DFT results

1. NiPt$_{2}$Ge$_{2}$ (space group P4/mbm, #127), under 5 GPa: DFT (PBEsol) density of states within about 0.2 eV of the Fermi level 0.226 states/eV per atom
2. TiAg$_{2}$Al (space group P4/mmm, #123): DFT (r2SCAN) density of states within about 0.2 eV of the Fermi level 0.528 states/eV per atom, mean Fermi velocity 5.570 10⁵ m/s, spin polarisation near the Fermi level 2.86 %, largest spin moment on one atom 1.039 μB
3. TiSnSSe$_{3}$, 2D slab: DFT (r2SCAN) density of states within about 0.2 eV of the Fermi level 0.182 states/eV per atom
4. Ru$_{3}$In$_{2}$B$_{2}$ (space group Cmmm, #65): DFT (PBEsol) density of states within about 0.2 eV of the Fermi level 0.560 states/eV per atom, shear modulus (Hill average) 67.94 GPa, Young's modulus (Hill average) 183.3 GPa, Poisson's ratio (Hill average) 0.349, longitudinal speed of sound in a polycrystal 5.363 km/s, transverse speed of sound in a polycrystal 2.583 km/s
5. Ba$_{3}$Mg$_{3}$In$_{2}$Ga (space group P$\bar{6}$2m, #189), +1% isotropic strain within the (11$\bar{2}$0) plane: DFT (LDA) density of states within about 0.2 eV of the Fermi level 0.900 states/eV per atom
6. HfZrC$_{2}$ (space group P4/mmm, #123): DFT (LDA) density of states within about 0.2 eV of the Fermi level 0.143 states/eV per atom
7. IrPdSi (space group P4/nmm, #129): DFT (LDA) density of states within about 0.2 eV of the Fermi level 0.670 states/eV per atom
8. MgCdSe$_{2}$ (space group P4/mmm, #123): DFT (LDA) density of states within about 0.2 eV of the Fermi level 0.171 states/eV per atom, mean Fermi velocity 3.574 10⁵ m/s
9. Co7Ni2 (space group P-31m): DFT (LDA) density of states within about 0.2 eV of the Fermi level 1.106 states/eV per atom, spin polarisation near the Fermi level -68.87 %, largest spin moment on one atom 1.625 μB
10. ZrCoZn5 (space group P4/mmm): TM density of states within about 0.2 eV of the Fermi level 0.655 states/eV per atom
11. A15 V$_{3}$Ge (space group Pm$\bar{3}$n, #223), under +1.12% shear between [001] and [110]: DFT (r2SCAN) density of states within about 0.2 eV of the Fermi level 1.409 states/eV per atom, energy relative to the unstrained cell 0.187 meV/atom, shear stress 0.489 GPa
12. PtCd$_{7}$ (space group Fm$\bar{3}$m, #225): TM density of states within about 0.2 eV of the Fermi level 0.287 states/eV per atom
13. CoPtNi (space group P3m1): WC density of states within about 0.2 eV of the Fermi level 1.155 states/eV per atom, mean Fermi velocity 3.304 10⁵ m/s, spin polarisation near the Fermi level -69.71 %, largest spin moment on one atom 1.845 μB
14. Sn$_{3}$S$_{4}$Te$_{2}$ (space group P3m1, #156), fixed Mo$_{3}$S$_{4}$Te$_{2}$ cell: rev-vdW-DF2 density of states within about 0.2 eV of the Fermi level 0.418 states/eV per atom
15. Yb$_{2}$PdPtSb$_{2}$ (space group P$\bar{4}$m2, #115): AM05 density of states within about 0.2 eV of the Fermi level 0.731 states/eV per atom
16. V$_{2}$Ni (space group I4/mmm, #139): DFT (r2SCAN) density of states within about 0.2 eV of the Fermi level 1.710 states/eV per atom, mean Fermi velocity 2.091 10⁵ m/s
17. Sc$_{3}$VFe$_{4}$ (space group R$\bar{3}$m, #166): DFT (r2SCAN) (remark: doubtful) density of states within about 0.2 eV of the Fermi level 0.909 states/eV per atom, spin polarisation near the Fermi level -37.98 %, largest spin moment on one atom 2.579 μB
18. Mn$_{2}$CrSnS$_{6}$ (space group R3, #146): DFT (PBEsol) density of states within about 0.2 eV of the Fermi level 0.504 states/eV per atom, spin polarisation near the Fermi level -25.69 %, largest spin moment on one atom 3.335 μB
19. Cu$_{3}$Ag (space group Pm$\bar{3}$m, #221), fixed Pt$_{3}$Ag cell: SCAN density of states within about 0.2 eV of the Fermi level 0.356 states/eV per atom, mean Fermi velocity 9.436 10⁵ m/s
20. VSnS$_{2}$Se$_{2}$ (space group Pm, #6), +4.5% isotropic strain within the (100) plane: r2SCAN+rVV10 density of states within about 0.2 eV of the Fermi level 0.491 states/eV per atom, spin polarisation near the Fermi level 51.09 %, largest spin moment on one atom 1.296 μB
21. MoSi2-type Ti2Pd (space group I4/mmm): DFT (LDA) density of states within about 0.2 eV of the Fermi level 0.665 states/eV per atom, mean Fermi velocity 4.001 10⁵ m/s
22. ZrCoNi (space group Cmcm, #63): DFT (r2SCAN) density of states within about 0.2 eV of the Fermi level 0.813 states/eV per atom, shear modulus (Hill average) 56.75 GPa, Young's modulus (Hill average) 154.3 GPa, Poisson's ratio (Hill average) 0.359, longitudinal speed of sound in a polycrystal 5.585 km/s, transverse speed of sound in a polycrystal 2.619 km/s
23. BiHfBa2O6 (space group No. 2), -2.4% biaxial strain parallel to (010): DFT (PBEsol) density of states within about 0.2 eV of the Fermi level 0.247 states/eV per atom, energy relative to the unstrained cell 12.69 meV/atom, mean in-plane stress, positive in tension -5.507 GPa
24. Co2ZrSi2 (space group I4/mmm), +1.5% biaxial strain in the (100) plane: DFT (r2SCAN) density of states within about 0.2 eV of the Fermi level 0.446 states/eV per atom, mean in-plane stress, positive in tension 5.363 GPa